Computed values

Task: estimate the r²SCAN result for Tm2MgGe2 (space group P4/mbm).
Answer: lowest E_f (antisite pair) 1.85 eV

Q: What does revTPSS give for cubic Ta₂WRe (space group Fm-3m, cubic)?
A: The E_form is -0.3 eV atom⁻¹.

Q: What does G₀W₀@r²SCAN give for YVO4 (space group I41/amd)?
A: The calculated G₀W₀ gap is 5.20 eV.
Experiment gives it a band gap of 3.8 eV.

Q: What does r²SCAN give for the (021) surface of HfPdAu2 (space group Pmmn) (slab: large)?
A: The r²SCAN ΔE_ads(H) is -0.44 eV, the r²SCAN ΔE_ads(N) is 0.07 eV and the r2SCAN adsorption energy of H relative to that of N is -0.51 eV.

Q: What does PET-MAD give for cubic Ca₃Ni₄Ga₄ (space group I-43m, cubic) (temperature: 1400)?
A: The thermal expansion anisotropy (α_max − α_min along the cell axes) from 300 K to 1400 K in MD with a universal potential is 0.0 10⁻⁶/K.

Task: estimate the r²SCAN result for tetragonal LiSr₄Si₄N₈F (space group P4nc, tetragonal).
Answer: shear modulus of elasticity 89 GPa and modulus of elasticity in tension 217 GPa

Q: What does r²SCAN give for a (001) slab of hexagonal Y₂In (space group P6₃/mmc, hexagonal)?
A: The electron work function is 2.8 eV.

Task: estimate the the study of adsorption in HSE06+D4 (starting from r²SCAN's structures) result for a (130) slab of orthorhombic Ti₄GaN₂ (space group Cmcm, orthorhombic).
Answer: Cl adsorption energy (HSE06+D4) -2.83 eV

Task: estimate the r²SCAN result for the (110) surface of Sc5GeTe4 (space group I4/m).
Answer: electron work function 3.3 eV

Task: estimate the r²SCAN result for Nd2MgIr2 (space group Immm) (remark: 4f moments left out).
Answer: magnetic moment 0.0 μ_B/atom

Q: What does the study of adsorption in HSE06+D4 (starting from r²SCAN's structures) give for a (201) slab of orthorhombic ordered Zr₀.₂₅Ti₀.₇₅N (space group Cmmm, orthorhombic)?
A: The H adsorption energy (HSE06+D4) is -0.20 eV, the energy of adsorption of OH from the D4-corrected HSE06 hybrid functional is -1.73 eV and the E_ads(H) − E_ads(OH) (HSE06+D4) is 1.54 eV.

Task: estimate the r²SCAN result for monoclinic Ca₃Al₂TiSi₃O₁₃F₂ (space group Cc, monoclinic).
Answer: E_form -3.4 eV atom⁻¹